crystal  space group  system  method  remark  substitution energy [eV]
Sr2Au4CuSi3  #115  Ni incorporated on the Au sublattice (site 2 of 3), substitution level 1/12  PBEsol  doubtful: it relaxed to a cell whose proportions differ from the given one's by over 8%  0.03
Ge-III  -  substitutional Au (site 1 of 2), substitution level 1/48  vdW-DF2  doubtful: it includes the strain energy of another functional's geometry  0.77
PtPd2Ni5Si4  #6  Ga incorporated on the Si sublattice (next to 5 Ni, 2 Pd and 2 Pt), substitution level 1/8  r2SCAN  -  0.25
CaNiAsN  P4/nmm  Ba substituting for Ca, 1 in 8  optB86b-vdW  doubtful: it includes the strain energy of another functional's geometry  0.77
Cs3YF6  #2  Se incorporated on the F sublattice (site 1 of 3), substitution level 1/18  MS-PBEl  doubtful: it includes the strain energy of another functional's geometry  4.83
Ru4RhAl5  #123  Co incorporated on the Ru sublattice (site 1 of 2), substitution level 1/16  PBEsol  -  0.08
CoPd3Si4  Pm  Al substituting for Co, 1 in 4  PBEsol  -  1.95
TiMoC  R3m  S substituting for C (site 2 of 2), 1 in 8  r2SCAN  -  0.64
CsZnAs  #12  Si incorporated on the As sublattice, substitution level 1/12  HSE06  doubtful: it includes the strain energy of another functional's geometry  2.47
ε-In2S3  -  Re incorporated on the In sublattice, substitution level 1/12  BLYP  doubtful: it includes the strain energy of another functional's geometry  1.07
Cr3C2  #63  Ti incorporated on the Cr sublattice (site 2 of 2), substitution level 1/18  PET-OMat-S (machine-learned potential)  -  -1.03
Mg9Si5  P63/m  Ni substituting for Si (site 2 of 3), 1 in 10  HSE06  -  0.68